an interstitial O at a 180° DW on (100) in polar orthorhombic (Pca21) Hf0.5Zr0.5O2 (tetragonal pattern reversed, polar layers in register, cation planes alternating along c, charge -2, defect at (0, 0, 0.5) in the non-polar parent cell, one defect per 51 Å² of wall, wall moving with O crossing the cation plane) was studied in HSE06 on r²SCAN+rVV10 geometries (remark: not checked against measurements; the extra O can hold its layer partly reversed; the wall slides freely from some places; a well on the path isn't counted; uncorrected for its images' field, which can attract the wall), where its overall barrier to wall passage through the defect, lower-barrier direction equals 0.527 eV and its overall DW propagation barrier across the defect site (harder direction) equals 0.576 eV.